* YMn2GeC (Cmcm): PET-OMat-S (machine-learned potential) shear modulus (Hill average) 70.09 GPa, Young's modulus (Hill average) 179.3 GPa
* β-CuCl, (11-20) surface, 5.7 Å thin film: DFT (LDA) electron affinity 3.8 eV
* Ga3As2Sb (#156), C(As) (site 2 of 2), x_C = 12.5%: DFT-r2SCAN calculated gap between filled and empty levels 0.000 eV
* ordered Mg0.5Zn0.5O (#8), Ni(Zn) (site 1 of 4), x_Ni = 12.5%: DFT-r2SCAN lattice constant a 21.26 Å, lattice constant b 3.258 Å, lattice constant c 5.648 Å, mean distance from the doped site to its 4 nearest neighbours 1.978 Å, change in volume per atom -0.156 %
* theta-Al2O3 (#12), (110) surface, 5.7 Å thin film: DFT-PBE ionization potential 7.2 eV
* Sn2Si2CGe3 (#160), As(Ge) (site 1 of 3), site fraction 1/12: DFT-PBEsol density of states within about 0.4 eV of the Fermi level 0.171 states/eV per atom
* MoPt2-type VPt2, (010) surface, 7.6 Å thin film: DFT-PBEsol mean distance to the nearest neighbour 2.616 Å, distance between the film's outermost nuclei 5.658 Å, shortest distance between two atoms 2.575 Å
* MgSiN2 (#156), (11-20) surface, 7.7 Å thin film: DFT-PBEsol electron affinity 3.1 eV
* B2NP (R3m), (11-20) surface, 4.4 Å film: revPBE work function 5.4 eV
* ZrTiO4 (Pc), (010) surface, 14.9 Å film: DFT-PBEsol electron affinity 4.2 eV
* WS3 (#130), atomically thin sheet, layer count 1: DFT-HSE06 electron affinity 4.5 eV
* chalcopyrite AgInS2 (I-42d), (110) surface, 6.3 Å film: HSE06@PBE calculated smallest direct gap 2.564 eV [experiment: bulk AgInS2 (tetragonal chalcopyrite, I-42d): band gap = 1.87 eV]